Calculated properties

crystal  symmetry  case  functional  remark  result
HgZnSSe  R3m  +1.5% biaxial strain in the (0001) plane  LDA  -  energy relative to the unstrained cell 3.176 meV/atom; mean in-plane stress, positive in tension 1.451 GPa
Cu4Cd2HfSnS8  Amm2  -1.6% uniaxial strain along [100]  PBEsol  -  energy relative to the unstrained cell 1.215 meV/atom; uniaxial stress, positive in tension -1.112 GPa
Br5Cs2IMo  I4mm  -2.25% biaxial strain in (001), no Poisson relaxation  MACE-MPA-0 (machine-learned potential)  -  energy relative to the unstrained cell 2.684 meV/atom; mean in-plane stress, positive in tension -0.539 GPa
MoNi7  Fm-3m  -3% biaxial strain in the (001) plane  EAM (force field)  -  energy relative to the unstrained cell 11.72 meV/atom; mean in-plane stress, positive in tension -6.026 GPa
Hf4Pt2In5 intermetallic  P2/m  -1.5% biaxial strain parallel to (001)  PET-OMAD-S (machine-learned potential)  -  energy relative to the unstrained cell 2.027 meV/atom; mean in-plane stress, positive in tension -1.361 GPa
D03 Fe3Si  -  -4.5% [111] uniaxial strain  r²SCAN  doubtful  energy relative to the unstrained cell 25.74 meV/atom; uniaxial stress, positive in tension -18.62 GPa
As3La4PPd2Pt2  C2  -1% biaxial strain parallel to (001)  MACE-MPA-0 (machine-learned potential)  -  energy relative to the unstrained cell 3.063 meV/atom; mean in-plane stress, positive in tension -2.221 GPa
NiAuIn intermetallic  Imma  +1.6% [010] uniaxial strain  SevenNet-0 (machine-learned potential)  -  energy relative to the unstrained cell 0.825 meV/atom; uniaxial stress, positive in tension 0.905 GPa
Zn2GaAl  C2/m  +2.4% biaxial strain in the (001) plane  HSE06  doubtful  energy relative to the unstrained cell 8.140 meV/atom
AsB7N3P3  Imm2  +1.6% [001] uniaxial strain  PBEsol  -  energy relative to the unstrained cell 2.784 meV/atom; uniaxial stress, positive in tension 6.280 GPa
CdHg4Se3STe  C2221  +1% biaxial strain in the (010) plane  PET-MAD-S 1.6 (machine-learned potential)  -  energy relative to the unstrained cell 0.646 meV/atom; mean in-plane stress, positive in tension 0.341 GPa
Al7InN2P6  Pmm2  -2.4% [010] uniaxial strain  PBEsol  -  energy relative to the unstrained cell 4.564 meV/atom; uniaxial stress, positive in tension -3.390 GPa
Cd3Zn2Te5 (cadmium zinc telluride)  Cm  -1.6% biaxial strain parallel to (100)  r²SCAN  -  energy relative to the unstrained cell 4.073 meV/atom; mean in-plane stress, positive in tension -1.174 GPa
Ti4SnS10 (titanium tin sulfide)  C2/m  +3.6% biaxial strain parallel to (001)  r2SCAN+D3(BJ)  -  energy relative to the unstrained cell 13.92 meV/atom; mean in-plane stress, positive in tension 3.028 GPa
MoO3 (molybdenum oxide)  Cmcm  +2% [100] uniaxial strain  r2SCAN+rVV10  -  energy relative to the unstrained cell 7.164 meV/atom; uniaxial stress, positive in tension 9.779 GPa
Nb12WO33 (niobium tungsten oxide)  C2  +0.5% biaxial strain parallel to (100)  SevenNet-0 (machine-learned potential)  -  energy relative to the unstrained cell 0.448 meV/atom; mean in-plane stress, positive in tension 0.996 GPa
F14N2Pd  I4/m  +1.5% biaxial strain parallel to (001)  LDA  -  energy relative to the unstrained cell 0.431 meV/atom; mean in-plane stress, positive in tension 0.456 GPa
PtAuAg10 intermetallic  Cm  +1.6% [010] uniaxial strain, lateral dimensions fixed  PET-MAD-S 1.6 (machine-learned potential)  -  energy relative to the unstrained cell 2.068 meV/atom; uniaxial stress, positive in tension 2.364 GPa
rhombohedral graphite (C)  R-3m  -1.5% uniaxial strain along [11-20]  vdW-DF2  -  energy relative to the unstrained cell 6.513 meV/atom; uniaxial stress, positive in tension -14.88 GPa
Ba2ZnF6 (barium zinc fluoride)  I4/mmm  -1% biaxial strain parallel to (110)  AM05  -  energy relative to the unstrained cell 0.820 meV/atom; mean in-plane stress, positive in tension -0.973 GPa
SnGeSe2  R-3m  +2% uniaxial strain along [11-20]  PBEsol  -  energy relative to the unstrained cell 2.075 meV/atom; uniaxial stress, positive in tension 1.440 GPa
Mo2C  Pbcn  +1.5% biaxial strain in the (100) plane  MACE-MPA-0 (machine-learned potential)  -  energy relative to the unstrained cell 6.687 meV/atom; mean in-plane stress, positive in tension 5.671 GPa
Hf3Zr2VN6 (hafnium zirconium vanadium nitride)  P3m1  +1% biaxial strain parallel to (0001)  MACE-MPA-0 (machine-learned potential)  -  energy relative to the unstrained cell 3.641 meV/atom; mean in-plane stress, positive in tension 5.093 GPa
CGe6PbSi6  Cm  +1% biaxial strain parallel to (001)  PET-OMAD-S (machine-learned potential)  -  energy relative to the unstrained cell 1.878 meV/atom; mean in-plane stress, positive in tension 1.487 GPa